α-tantalum hemicarbide was studied in the RPA on formation and cohesion (on r²SCAN's orbitals), where its formation energy from exact exchange plus RPA correlation (EXX+RPA) equals -0.70 eV per atom and its RPA cohesive energy equals 8.45 eV per atom. Experimentally, Ta2C (P-3m1) has a formation enthalpy of -203 kJ/mol (298 K). Experimentally, Ta2C (hexagonal) has a cohesive energy of 8.58 eV per atom (atomization energy from thermochemical data at 298 K).
alpha-Al2O3 (space group R-3c) was studied in PBE0, where its static εr equals 10.0. In experiments on Al2O3 (R-3c), the static permittivity is 9.7 (α).
The (31-1) facet of K2RuCl6 (potassium hexachlororuthenate(IV)) (space group #12) was studied in r2SCAN meta-GGA (remark: perhaps lowered by a distortion), where its surface energy σ equals 0.12 J/m².
Within r2SCAN meta-GGA, MnMg3Te4 (space group #121) is found to have a V/N of 33.3 Å^3/atom.
Ni2SbTe (space group #187) was studied in r²SCAN+rVV10, where its calculated energy gap equals 0.00 eV.
Within r²SCANh, Cu2InAlS4 (space group I-4) is found to have an E_form of -0.85 eV per atom.
Within derived from AMSET without the carriers' screening of phonons (r²SCAN's bands fitted to HSE06's, with spin-orbit coupling), and from the phonons' Boltzmann equation (r²SCAN), MgB4 (space group Pnma) is found to have a peak p-type ZT at 900 K with the lattice thermal conductivity scaled from 300 K of 0.176.
Within r2SCAN meta-GGA, Hf6NiSn2 (space group P-62m) is found to have a rigidity modulus of 69 GPa and an E of 175 GPa.
Sn3Bi2Te6 (space group #166) was studied in HSE06 hybrid DFT (remark: without spin-orbit coupling), where its calculated energy gap equals 0.57 eV.
YCrO3 (yttrium chromite) (space group #62) was studied in HSE06 hybrid DFT, where its calculated smallest valence-to-conduction band separation at the same k-point equals 4.51 eV.
InBiS3 (space group #11) was studied in vdW-DF-cx, where its density equals 5.66 g cm⁻³.
Within r2SCAN meta-GGA, GdTeCl (space group #59) is found to have a density of 5.03 g cm⁻³, an energy above the convex hull of competing phases of 31 meV atom⁻¹ and an atomization energy per atom of 4.57 eV per atom.
Within r²SCAN, from the optical spectrum, ScY2Te4 (space group #12) is found to have an ωp,intra of 2.81 eV.
ZrSnSe4 (space group P-3m1) was studied in optB86b-vdW, where its V/N equals 25.8 Å^3/atom.
Ti5Zn2N3 (space group #166) was studied in r2SCAN meta-GGA, where its E_form equals -1.30 eV per atom.
TiOF (titanium(III) oxyfluoride) (space group #123) was studied in r²SCAN+rVV10, where its majority-minus-minority spin polarisation of the current equals 0.00 %, its r.m.s. velocity on the Fermi surface equals 4.86 10⁵ m/s, its smallest principal plasma frequency equals 1.64 eV, its ρλ equals 11.7 10⁻¹⁶ Ω m², its resistivity times electron mean free path along the axis where the product is smallest equals 8.4 10⁻¹⁶ Ω m² and its resistivity–mean free path product along the least favorable axis equals 54.9 10⁻¹⁶ Ω m².